compound  symmetry  method  remark  E − E_lonsdaleite [meV/atom]
diamond-cubic Ge  Fd-3m  WC  doubtful: it includes the strain energy of another functional's geometry  -17.13